Task: estimate the DFT-r2SCAN result for a (20-21)-oriented ScMoGe surface (space group P-62m, No. 189) (remark: perhaps lowered by a distortion).
Answer: E_surf 1.7 J m⁻²

Q: What does r2SCAN+D4 give for a (01-13)-oriented Ga2SiS2 surface (space group P-3m1, No. 164)?
A: The E_surf is 1.0 J m⁻².

Task: estimate the DFT-r2SCAN result for a (100)-oriented Nb9O surface (space group Im-3m, No. 229).
Answer: E_surf 2.4 J m⁻²

Task: estimate the DFT-r2SCAN result for a (102)-oriented WCoSi surface (space group Ama2, No. 40) (spin-unpolarized).
Answer: E_surf 3.1 J m⁻²

Task: estimate the DFT-r2SCAN result for a (0001)-oriented Ca2PbZrO6 surface (space group R-3, No. 148).
Answer: E_surf 1.0 J m⁻²

Task: estimate the DFT-r2SCAN result for the (113) surface of Pd4AuHg3 (space group P4/mmm).
Answer: E_surf 1.1 J m⁻²

Q: What does r2SCAN+rVV10 give for a (001)-oriented BeCdSn2As4 surface (space group I-42m, No. 121)?
A: The E_surf is 0.9 J m⁻².

Task: estimate the DFT-r2SCAN result for a (111)-oriented Li2Pb3Cl8 surface (space group C2/m, No. 12).
Answer: E_surf 0.2 J m⁻²

Q: What does DFT-r2SCAN give for the (110) surface of La4Ga6O15 (space group Ima2) (remark: perhaps lowered by a distortion)?
A: The E_surf is 1.4 J m⁻².

Q: What does DFT-r2SCAN give for a (0001)-oriented KTiW3Si8N16 surface (space group P63/mmc, No. 194)?
A: The E_surf is 0.3 J m⁻².

Task: estimate the DFT-r2SCAN result for a (10-11)-oriented Ba24Ir(BO3)8P7 surface (space group P3m1, No. 156).
Answer: E_surf 0.6 J m⁻²

Task: estimate the DFT-r2SCAN result for a (110)-oriented ZnGaAlSiN4 surface (space group Pc, No. 7).
Answer: E_surf 1.9 J m⁻²

Task: estimate the DFT-r2SCAN result for the (12-32) surface of Fe8Ga (space group R-3).
Answer: E_surf 2.4 J m⁻²

Task: estimate the DFT-r2SCAN result for a (100)-oriented Hf3SiO8 surface (space group I-42m, No. 121).
Answer: E_surf 1.5 J m⁻²

Task: estimate the r2SCAN+rVV10 result for a (171)-oriented RbLiBa2Hg2Se2S2F2 surface (space group C2/m, No. 12).
Answer: E_surf 0.4 J m⁻²

Task: estimate the DFT-r2SCAN result for the (11-20) surface of AlBPN (space group P3m1).
Answer: E_surf 1.4 J m⁻²